According to DFT (PBEsol), orthorhombic La2AgAs (001) (space group Cmcm, no. 63) (8.8 Å slab) has a vacuum work function of 3.1 eV.

At the r2SCAN meta-GGA level, cubic TiRuRhAl (110) (space group F-43m, no. 216) (4.3 Å slab) shows a vacuum work function of 4.6 eV.

According to r2SCAN meta-GGA, tetragonal RhAuIn4 (101) (space group P4/mmm, no. 123) (3.7 Å slab) has a vacuum work function of 4.0 eV.

According to r2SCAN meta-GGA, orthorhombic Zr3Ir2NiZnAl2 (010) (space group Amm2, no. 38) (18.3 Å slab) has a vacuum work function of 4.0 eV.

At the DFT (PBEsol) level, a thin film exposing the (10-10) face of Cu2Al (around 11 Å thick, {211} surface in the parent cubic setting, substitutional Pt on the outermost Al sites) shows a vacuum work function of 5.0 eV.

At the r2SCAN meta-GGA level, a thin film exposing the (110) face of YbIr (thickness of about 12 Å, with substitution of the outermost Ir by Pd) shows a vacuum work function of 3.5 eV.

According to r2SCAN meta-GGA, tetragonal La2ScGe2 (100) (space group P4/mbm, no. 127) (14.9 Å slab) (remark: doubtful: the smearing may have much effect on the result) has a vacuum work function of 2.4 eV.

At the HISS level, cubic MnFeNiGa (110) (space group F-43m, no. 216) (8.0 Å slab) (remark: doubtful) shows a vacuum work function of 4.6 eV.

According to DFT (PBEsol), rhombohedral Co3Ni (11-20) (space group R-3m, no. 166) (3.7 Å slab) has a vacuum work function of 4.6 eV.

At the DFT (PBEsol) level, a thin film exposing the (0001) face of FeCo4 (around 8 Å thick, {111} surface in the parent cubic setting, substitutional Ni on the outermost Co sites) shows a vacuum work function of 4.4 eV.

At the optB88-vdW level, orthorhombic Sc2SbSe (001) (space group Pnma, no. 62) (20.2 Å slab) shows a vacuum work function of 2.6 eV.

At the r2SCAN meta-GGA level, trigonal YHf2N3 (11-20) (space group P-3m1, no. 164) (8.1 Å slab) shows a vacuum work function of 3.0 eV.

According to DFT (PBEsol), tetragonal LaCo2P2 (100) (space group P4/nmm, no. 129) (8.0 Å slab) has a vacuum work function of 3.9 eV.

At the r2SCAN+SOC level, the (110) surface of ScBiSe (space group P4/nmm) (5.4 Å film) shows a vacuum work function of 3.4 eV.

According to DFT (PBEsol), orthorhombic ScAu2Si (110) (space group Cmcm, no. 63) (11.1 Å slab) has a vacuum work function of 4.8 eV.

At the DFT (PBEsol) level, tetragonal CoPt8 (110) (space group I4/mmm, no. 139) (17.5 Å slab) shows a vacuum work function of 5.7 eV.